DFT-PBEsol gives the band of the O-H stretch of OH bonded to Si (one mode per cell) at the reacting site after the step Hf-O-H* + ZrCl4 → Hf-O-ZrCl3* + HCl (earlier: HfCl4 binds at O-H and loses Cl as HCl, then H2O replaces the grafted group's Cl with OH, releasing HCl (three times)) on α-cristobalite SiO2(101) with a single-silanol density of 4.9 nm⁻² (computational cell 1.6 nm² in area) (remark: such values missed their lab check in r2SCAN+rVV10; the product may have lower forms) a harmonic frequency of 3652 1/cm.